DFT-LDA gives ZrHfCa₂Ge₂O₁₀ (P1̄, No. 2) (remark: doubtful: it includes the strain energy of another functional's geometry) a ΔE_mix vs. C2/c CaHfGeO₅ and C2/c CaZrGeO₅ of -4.428 meV/atom.